First-principles data

Q: What does RPBE//rev-vdW-DF2 give for the dissociation of adsorbed CH₃CH₂CH into adsorbed CH₃CH₂C and H on the Co/Si-terminated CoSi(100) surface (remark: not checked against measurements)?
A: The ΔrE for separately adsorbed species is 0.51 eV.

Q: What does rev-vdW-DF2 give for C2H6 adsorbed on Ir(111) (remark: this method missed its lab check on binding energies)?
A: The ΔG of adsorption at 200 °C and a pressure of 10 Pa, harmonic adsorbate model is 0.70 eV, the ΔG of adsorption at 300 °C and a pressure of 10 Pa, harmonic adsorbate model is 0.89 eV and the ΔG of adsorption at 400 °C and a pressure of 10 Pa, harmonic adsorbate model is 1.08 eV.